Simulation summary

Q: What does HSE06+D3 give for LaFCl₂ (R3m) (uniaxially strained by +1.5% along [11̄00]) (remark: doubtful: the cell may not be fully relaxed)?
A: The hole eff. mass (directional harmonic avg.) is 1.250 m_0.

Q: What does DFT-PBEsol give for Al2NbVO8 (Pmma)?
A: The hole eff. mass (directional harmonic avg.) is 1.566 m_0.

Task: estimate the vdW-DF-C09 result for HfPt2S6 (C2/m).
Answer: hole eff. mass (directional harmonic avg.) 1.770 m_0

Q: What does SOGGA give for Gd2S2Te (P-3m1)?
A: The hole eff. mass (directional harmonic avg.) is 0.342 m_0 and the maximum atom-resolved spin moment is 6.775 μ_B.

Q: What does DFT-PBEsol give for ZnN₆ (C2) (+1.6% equibiaxial strain in (010))?
A: The hole eff. mass (directional harmonic avg.) is 1.834 m_0, the energy relative to the unstrained structure is 0.314 meV atom⁻¹ and the mean in-plane stress σ∥ (positive = tensile) is 0.435 GPa.

Q: What does mTASK give for BaSr3SeTe3 (Amm2) (+2% biaxial strain in the (010) plane)?
A: The hole eff. mass (directional harmonic avg.) is 0.567 m_0.

Task: estimate the DFT-PBEsol result for ordered Sn₀.₇₅Ge₀.₂₅O₂ (Pmmm) (-0.5% equibiaxial strain in (010)).
Answer: hole eff. mass (directional harmonic avg.) 1.497 m_0, energy relative to the unstrained structure 1.097 meV atom⁻¹ and mean in-plane stress σ∥ (positive = tensile) -2.624 GPa

Q: What does DFT (r2SCAN) give for Na2AlH5 (P4/mmm) (+3.6% biaxial strain in the (110) plane)?
A: The hole eff. mass (directional harmonic avg.) is 0.955 m_0, the median energy of optical transitions is 7.477 eV, the energy relative to the unstrained structure is 4.759 meV atom⁻¹ and the mean in-plane stress σ∥ (positive = tensile) is 1.789 GPa.

Q: What does DFT-PBEsol give for Mg₂Sn₂SiO₈ (C2/m)?
A: The hole eff. mass (directional harmonic avg.) is 2.190 m_0.

Q: What does PBEsol+D3 give for CI₄ (Fdd2) (remark: doubtful)?
A: The hole eff. mass (directional harmonic avg.) is 1.242 m_0.

Task: estimate the DFT-PBEsol result for ordered Mg₀.₅Zn₀.₅Te (Pm).
Answer: hole eff. mass (directional harmonic avg.) 0.333 m_0

Task: estimate the DFT (r2SCAN) result for Sc₂PAlO₆ (R3) (remark: doubtful).
Answer: hole eff. mass (directional harmonic avg.) 2.057 m_0